Simulation summary

[r2SCAN+rVV10] Cl2 Cu1 Rb1 (R-3m): electron effective mass in the ab plane = 0.80 m_0, effective electron mass in the c direction = 0.49 m_0
[r2SCAN meta-GGA] Ag4 Ba1 Se3 (Cmcm): mean Bader basin volume V_Bader of Ag = 19.4 Å3, mean Bader basin volume V_Bader of Ba = 28.1 Å3, mean Bader basin volume V_Bader of Se = 29.3 Å3
[r2SCAN+rVV10] C14H20N2NiO8S2 (P-1): calculated minimum direct band gap = 2.83 eV
[r2SCAN meta-GGA] Ca1 Cu1 Ge2 Zn1 (I-4m2): unsigned quadrupole coupling constant (QCC) of Cu = 7.49 MHz, position of the highest-frequency peak in the copper NQR spectrum = 3.74 MHz, Vzz at the Zn nucleus = -2.19 ×10²¹ V/m², ηQ(Zn) = 0.00, unsigned quadrupole coupling constant (QCC) of Zn = 6.46 MHz, position of the highest-frequency peak in the zinc NQR spectrum = 1.94 MHz
[r2SCAN+U+rVV10] Cl3 Ti1 (P-1): energy above the hull (EAH) = 0.0 meV per atom, density = 2.66 g/cc; vs lab value: Cl3 Ti1 (hexagonal): density 2.64 g/cm³ (298 K)
[r2SCAN+U+rVV10] K3CoCl5 (I4/mcm): mean net atomic charge of K from Bader analysis = 0.87 e, mean net atomic charge of Co from Bader analysis = 1.20 e, mean net atomic charge of Cl from Bader analysis = -0.76 e
[r2SCAN+rVV10] Cu1 Mo6 Se6 (C2/m): Cu 3d PDOS at EF (states/eV/Cu atom) = 0.36, Mo 4d PDOS at EF (states/eV/Mo atom) = 0.48, Se 4p PDOS at EF (states/eV/Se atom) = 0.26
[r2SCAN meta-GGA] Y2Pt2Zn15 (R-3m): Vzz at the Y nucleus = -3.19 ×10²¹ V/m², ηQ(Y) = 0.00
[r2SCAN meta-GGA] Y3RuGa3Sn2 (P-62m): calculated energy gap including spin-orbit interaction = 0.00 eV
[r2SCAN+U+rVV10] TiBrCl (Pmn21): V/N = 25.6 Å^3/atom
[r2SCAN meta-GGA] Cd4B6O13 (I-43m): V/N = 10.3 Å^3/atom
[r2SCAN meta-GGA] Ga5 Mn1 V1 (Cmmm): 4p orbital population per Ga atom (occupied states) = 2.2, DOS-weighted average of E − EF over occupied Ga 4p states = -4.08 eV